Within r2SCAN, N on O's site in Cu2O (Pn-3m) (net spin 1 μB at charge 0 and 0 μB at charge -1) (remark: such values missed their lab check) is found to have a relaxation energy in charge state 0, from the equilibrium geometry of charge state -1 of 0.05 eV, a HR factor, q = 0, starting at the q = -1 geometry of 2.4, an effective vibrational energy ħΩ of the charge 0 state along the 0/-1 configuration coordinate of 7 meV, a relaxation energy in charge state -1, from the equilibrium geometry of charge state 0 of 0.05 eV, a HR factor, q = -1, starting at the q = 0 geometry of 2.4 and an effective vibrational energy ħΩ of the charge -1 state along the 0/-1 configuration coordinate of 7 meV.

A Te–B defect pair (Te_Si–B_Si) in diamond cubic Si (Fd-3m) (net spin moment: 0 μB for charge +1, 1 μB for charge 0) was studied in DD-r2SCAN (remark: depends on the cell's size; such values missed their lab check), where its relaxation energy in charge state +1, from the equilibrium geometry of charge state 0 equals 0.03 eV, its HR factor, q = +1, starting at the q = 0 geometry equals 0.69, its effective vibrational energy ħΩ of the charge +1 state along the +1/0 configuration coordinate equals 38 meV, its relaxation energy in charge state 0, from the equilibrium geometry of charge state +1 equals 0.02 eV, its HR factor, q = 0, starting at the q = +1 geometry equals 0.67 and its effective vibrational energy ħΩ of the charge 0 state along the +1/0 configuration coordinate equals 36 meV.

Within HISS, Ni on Ti's site in rutile TiO2 (P42/mnm) (net spin 2 μB at charge +2 and 1 μB at charge +1) (remark: the same atoms are lower as another defect; the spin is unsure; one charge is never the lowest (negative U); depends on the cell's size; such values missed their lab check) is found to have a relaxation energy in charge state +2, from the equilibrium geometry of charge state +1 of 1.30 eV, a HR factor, q = +2, starting at the q = +1 geometry of 34, an effective vibrational energy ħΩ of the charge +2 state along the +2/+1 configuration coordinate of 33 meV, a relaxation energy in charge state +1, from the equilibrium geometry of charge state +2 of 1.18 eV, a HR factor, q = +1, starting at the q = +2 geometry of 30 and an effective vibrational energy ħΩ of the charge +1 state along the +2/+1 configuration coordinate of 34 meV.

Within DD-r2SCAN, a P-for-O substitution (P_O) in β-Ga2O3 (C2/m) (O site with 3 Ga ligands, mean bond length 1.91 Å, net spin moment 0 μB when the charge is +3 and 1 μB when it is +2, metastable geometry at charge +3) (remark: it has rearranged away from the named sites; a lower electronic state was found; one charge is never the lowest (negative U); such values missed their lab check) is found to have a relaxation energy in charge state +3, from the equilibrium geometry of charge state +2 of 2.59 eV.

Within HSE06, Si on C's site next to interstitial F in 4H-SiC (P63mc) (on the quasi-cubic site of C, net spin 0 μB at charge +3 and 1 μB at charge +2) (remark: one charge is never the lowest (negative U); from an extrapolated curve; such values missed their lab check) is found to have a relaxation energy in charge state +2, from the equilibrium geometry of charge state +3 of 1.40 eV and a HR factor, q = +2, starting at the q = +3 geometry of 35.

Within HISS, a Bi-for-Hf substitution (Bi_Hf) in hafnon (HfSiO4) (net spin moment: 1 μB for charge 0, 0 μB for charge -1) (remark: such values missed their lab check) is found to have a relaxation energy in charge state 0, from the equilibrium geometry of charge state -1 of 1.01 eV, a HR factor, q = 0, starting at the q = -1 geometry of 17, an effective vibrational energy ħΩ of the charge 0 state along the 0/-1 configuration coordinate of 51 meV, a relaxation energy in charge state -1, from the equilibrium geometry of charge state 0 of 1.11 eV, a HR factor, q = -1, starting at the q = 0 geometry of 19 and an effective vibrational energy ħΩ of the charge -1 state along the 0/-1 configuration coordinate of 52 meV.

An oxygen divacancy (V_O–V_O) in α-quartz SiO2 (P3221) (M_tot = 1 μ_B at q = +1, M_tot = 0 μ_B at q = 0, metastable state at q = +1) was studied in r2SCAN (remark: one charge is never the lowest (negative U); from an extrapolated curve; such values missed their lab check), where its relaxation energy in charge state +1, from the equilibrium geometry of charge state 0 equals 1.64 eV and its HR factor, q = +1, starting at the q = 0 geometry equals 37.

A Ba-for-Si substitution (Ba_Si) in zinc-blende GeSi (F-43m) was studied in HSE06 (remark: not converged with the cell's size; a charge may not be stable; unreliable, as a larger cell changes the relaxation energy greatly), where its reorganization energy for hole capture by the q = -1 defect equals 0.20 eV.